- SnPd₅ in R32, No. 155, palladium-site gold (Au_Pd) (next to 10 Pd and 2 Sn), substituted fraction x = 1/20: rMS-RPBEl (remark: doubtful: it includes the strain energy of another functional's geometry) substitutional energy 0.07 eV
- ordered W₀.₈Mo₀.₂S₂ in R3m, No. 160, sulfur-site phosphorus (P_S) (site 5 of 10), substituted fraction x = 1/30: DFT (LDA) (remark: doubtful: it includes the strain energy of another functional's geometry) substitutional energy 1.93 eV
- Ag₃PSe₄ in Pmn2₁, No. 31, silver-site tin (Sn_Ag) (site 1 of 2), substituted fraction x = 1/12: DFT-PBEsol substitutional energy 0.03 eV
- 1T-hafnium disulfide in P-3m1, No. 164, hafnium-site copper (Cu_Hf), substituted fraction x = 1/9: PET-OMat-S (machine-learned potential) (remark: doubtful: it includes the strain energy of another functional's geometry) substitutional energy 6.60 eV
- CoLaGe₃ in I4mm, No. 107, germanium-site indium (In_Ge) (5-fold site), substituted fraction x = 1/15: DFT-HSE06 substitutional energy 0.71 eV
- cubic zinc nitride, zinc-site indium (In_Zn), substituted fraction x = 1/24: AM05 (remark: doubtful: it includes the strain energy of another functional's geometry) substitutional energy 1.39 eV
- HfNiAl5 in P4/mmm, Sc substituting for Hf, 1 in 4: DFT-r2SCAN substitutional energy -0.44 eV
- rhombohedral perovskite lanthanum aluminate, aluminum-site hafnium (Hf_Al), substituted fraction x = 1/8: DFT-PBEsol substitutional energy 1.76 eV
- ScKS₂ in R-3m, No. 166, sulfur-site arsenic (As_S), substituted fraction x = 1/14: r²SCAN+D3(BJ)-ATM substitutional energy 3.64 eV
- NbTi₅C₃N₃ in P3m1, No. 156, nitrogen-site fluorine (F_N) (site 3 of 3), substituted fraction x = 1/12: r²SCAN+D3(BJ)-ATM (remark: doubtful) substitutional energy -0.77 eV
- 1T-PtS2 in P-3m1, Ta substituting for Pt, 1 in 9: r²SCAN+rVV10 substitutional energy -1.12 eV
- Ga₇P₃As₄ in R3, No. 146, gallium-site mercury (Hg_Ga) (site 3 of 3), substituted fraction x = 1/14: DFT-r2SCAN substitutional energy 2.10 eV